First-principles data

[LAK on r2SCAN geometries] a-InZnO (In:Zn = 1:5), Zn atom (bonded to 4 O at 1.90 to 1.98 Å), quenched structure 1, no defects (remark: such values missed their lab check; a learned potential made the glass): quadrupole coupling C_Q of ⁶⁷Zn = 17.3 MHz
[HSE06 on r2SCAN geometries] amorphous indium gallium zinc oxide with an atomic ratio of In:Ga:Zn = 1:1:2, Zn atom (bonded to 4 O at 1.92 to 2.01 Å), quenched structure 1, no defects (remark: such values missed their lab check; a learned potential made the glass): quadrupole coupling C_Q of ⁶⁷Zn = 20.9 MHz
[DFT-r2SCAN] low-density amorphous InGaZnO4 (5.24 g/cm³), Zn atom (bonded to 4 O; 2.47 Å from the defect) at interstitial H (charge +1; as a hydroxyl; nearest metals Ga at 2.3 Å, Zn at 2.5 Å, In at 2.6 Å, Ga at 2.8 Å and Zn at 3.4 Å) (remark: such values missed their lab check; a learned potential made the glass; includes a lasting rearrangement of the glass): quadrupole coupling C_Q of ⁶⁷Zn = -13.4 MHz, field-gradient asymmetry η = 0.67
[HSE06 on r2SCAN geometries] a-GaZnO (Ga:Zn = 1:5), Zn atom (bonded to 4 O; 3.52 Å from the defect) at an O vacancy holding one H (charge +1; as H on metal; the missing O was bonded to 4 Zn; nearest metals Zn at 1.8 Å, Zn at 1.9 Å, Zn at 1.9 Å, Zn at 2.7 Å and Ga at 3.8 Å) (remark: such values missed their lab check; a learned potential made the glass): quadrupole coupling C_Q of ⁶⁷Zn = 31.9 MHz
[HSE06 on r2SCAN geometries] amorphous indium gallium zinc oxide with an atomic ratio of In:Ga:Zn = 4:2:3, Zn atom (bonded to 4 O; 3.59 Å from the defect) at interstitial H (charge -1; as a hydroxyl; nearest metals In at 2.3 Å, Zn at 2.5 Å, In at 2.6 Å, Zn at 2.8 Å and In at 2.9 Å) (remark: such values missed their lab check; a learned potential made the glass; metals trap two of the electrons, and in HSE06 such forms are almost never as stable as charge +1; includes a lasting rearrangement of the glass): quadrupole coupling C_Q of ⁶⁷Zn = 17.9 MHz
[HSE06 on r2SCAN geometries] amorphous indium gallium zinc oxide with an atomic ratio of In:Ga:Zn = 1:3:6, Zn atom (bonded to 3 O and 1 H; to 4 O without the defect; 1.74 Å from the defect) at an O vacancy holding one H (charge +1; as H on metal; the missing O was bonded to 1 Ga and 2 Zn; nearest metals Ga at 1.8 Å, Zn at 1.9 Å, Zn at 2.3 Å, Zn at 2.6 Å and Ga at 3.3 Å) (remark: such values missed their lab check; a learned potential made the glass): quadrupole coupling C_Q of ⁶⁷Zn = -28.3 MHz
[HSE06 on r2SCAN geometries] amorphous indium gallium zinc oxide with an atomic ratio of In:Ga:Zn = 2:1:1, Zn atom (bonded to 4 O; 3.52 Å from the defect) at interstitial H (charge -1; as a hydroxyl; nearest metals Zn at 2.1 Å, Zn at 2.3 Å, Ga at 2.3 Å, In at 2.7 Å and In at 3.0 Å) (remark: such values missed their lab check; a learned potential made the glass; it may ionize in a larger cell; metals trap two of the electrons, and in HSE06 such forms are almost never as stable as charge +1; the sign means little, as η is near 1): quadrupole coupling C_Q of ⁶⁷Zn = -25.6 MHz
[HSE06 on r2SCAN geometries] amorphous indium gallium zinc oxide with an atomic ratio of In:Ga:Zn = 5:1:3, Zn atom (bonded to 3 O; to 4 O without the defect; 2.56 Å from the defect) at an O vacancy (charge +2; the missing O was bonded to 3 In and 1 Zn; nearest metals In at 2.3 Å, In at 2.3 Å, Zn at 2.6 Å, In at 2.6 Å and In at 3.7 Å) (remark: such values missed their lab check; a learned potential made the glass): quadrupole coupling C_Q of ⁶⁷Zn = 42.1 MHz
[DFT-r2SCAN] amorphous indium gallium zinc oxide with an atomic ratio of In:Ga:Zn = 3:1:2, Zn atom (bonded to 4 O; 3.86 Å from the defect) at interstitial H (charge +1; as a hydroxyl; nearest metals Zn at 2.2 Å, Ga at 2.5 Å, Ga at 2.8 Å, Zn at 2.8 Å and In at 3.0 Å) (remark: such values missed their lab check; a learned potential made the glass): quadrupole coupling C_Q of ⁶⁷Zn = -18.8 MHz, field-gradient asymmetry η = 0.61
[LAK on r2SCAN geometries] amorphous indium gallium zinc oxide with an atomic ratio of In:Ga:Zn = 1:1:4, Zn atom (bonded to 4 O at 1.92 to 2.09 Å), quenched structure 1, no defects (remark: such values missed their lab check; a learned potential made the glass): quadrupole coupling C_Q of ⁶⁷Zn = 20.4 MHz
[LAK on r2SCAN geometries] a-InZnO (In:Zn = 1:3), Zn atom (bonded to 4 O; 2.16 Å from the defect) at interstitial H (charge -1; as a hydroxyl; nearest metals Zn at 2.2 Å, Zn at 2.3 Å, In at 2.5 Å, In at 2.6 Å and In at 2.6 Å) (remark: such values missed their lab check; a learned potential made the glass; it may ionize in a larger cell; metals trap two of the electrons, and in HSE06 such forms are almost never as stable as charge +1; includes a lasting rearrangement of the glass): quadrupole coupling C_Q of ⁶⁷Zn = 18.1 MHz
[LAK on r2SCAN geometries] amorphous indium gallium zinc oxide with an atomic ratio of In:Ga:Zn = 2:2:1, Zn atom (bonded to 4 O; 3.45 Å from the defect) at interstitial H (charge -1; as a hydroxyl; nearest metals Ga at 2.4 Å, In at 2.6 Å, In at 2.7 Å, In at 3.2 Å and In at 3.2 Å) (remark: such values missed their lab check; a learned potential made the glass; metals trap two of the electrons, and in HSE06 such forms are almost never as stable as charge +1; includes a lasting rearrangement of the glass): quadrupole coupling C_Q of ⁶⁷Zn = -15.0 MHz
[LAK on r2SCAN geometries] amorphous In-Ga-Zn oxide (In:Ga:Zn = 2:1:2), Zn atom (bonded to 4 O; 3.50 Å from the defect) at an O vacancy holding one H (charge +1; as H on metal; the missing O was bonded to 2 In and 2 Zn; nearest metals Zn at 1.8 Å, Zn at 1.9 Å, In at 2.2 Å, In at 2.6 Å and Ga at 3.4 Å) (remark: such values missed their lab check; a learned potential made the glass): quadrupole coupling C_Q of ⁶⁷Zn = 17.4 MHz
[r2SCAN with semicore states] amorphous indium gallium zinc oxide with an atomic ratio of In:Ga:Zn = 1:3:2, Zn atom (bonded to 4 O at 1.91 to 2.14 Å), quenched structure 5, no defects (remark: such values missed their lab check; a learned potential made the glass): quadrupole coupling C_Q of ⁶⁷Zn = 31.1 MHz
[LAK on r2SCAN geometries] a-GaZnO (Ga:Zn = 5:1), Zn atom (bonded to 4 O and 1 H; to 5 O without the defect; 2.11 Å from the defect) at an O vacancy holding two H (charge +2; as one H on metal and a hydroxyl; the missing O was bonded to 2 Ga and 2 Zn; nearest metals Ga at 1.8 Å, Zn at 2.2 Å, Ga at 2.3 Å, Zn at 2.5 Å and Ga at 3.2 Å) (remark: such values missed their lab check; a learned potential made the glass): quadrupole coupling C_Q of ⁶⁷Zn = 12.7 MHz
[LAK on r2SCAN geometries] amorphous In-Ga-Zn oxide (In:Ga:Zn = 2:1:3), Zn atom (neighbours O at 1.92, 2.09 and 2.13 Å; H at 1.54 Å; nearest metal Zn at 3.04 Å; 1.54 Å from the defect) at an O vacancy holding one H (charge -1; as H on metal; the missing O was bonded to 1 In, 2 Ga and 1 Zn; nearest metals Ga at 1.3 Å, In at 1.7 Å, Zn at 2.7 Å, Ga at 3.1 Å and Zn at 3.3 Å) (remark: such values missed their lab check; a learned potential made the glass; metals trap two of the electrons, and in HSE06 such forms are almost never as stable as charge +1): quadrupole coupling C_Q of ⁶⁷Zn = -38.5 MHz, field-gradient asymmetry η = 0.32